Ag$_2$CaBaP$_2$ in P$\bar{3}$m1, No. 164 / DFT (LDA) (remark: doubtful: it includes the strain energy of another functional's geometry) / energy of formation: -0.8 eV/atom
antiperovskite SnSr$_3$O, +1.6% strain along the [001] axis, no transverse cell relaxation / DFT-HSE06 / calculated smallest direct gap: 0.166 eV / energy relative to the unstrained cell: 2.049 meV/atom / uniaxial stress, positive in tension: 1.518 GPa
Hg2Ge2P3Sb in C2 / HISS+SOC / calculated smallest direct gap: 0.726 eV / hole mass (harmonic mean over directions): 0.105 m_e
TiGeSi$_2$O$_8$ in Immm, No. 71, (001) biaxial strain, ε = +1.6% / DFT-r2SCAN / longest distance from Ge to its first shell of neighbours: 1.944 Å / strain normal to the (001) plane: -0.362 %